DFT results

At the r²SCAN level, a Si dangling bond (backed by three Si, a centre of the Pb family) with added O near the interface of SiO2 on Si0.75Ge0.25(110) strained to the silicon lattice (at a depth of 0.8 Å in the Si0.75Ge0.25 from interface 2) (remark: one site in one model; the site was built around H, so may be tight; a lower structure may be missing; the passivant also bonds to other atoms; the defect moves or rebonds away from this site; not checked against measurements) shows a ΔE_rxn for passivation at EF = (EC + EV)/2 of Si0.75Ge0.25 (molecular O2 reservoir, negative = exothermic) of -3.20 eV and a passivation reaction energy (negative if exothermic) from H2O, releasing H2 (Fermi level at mid-gap of Si0.75Ge0.25) of -0.71 eV.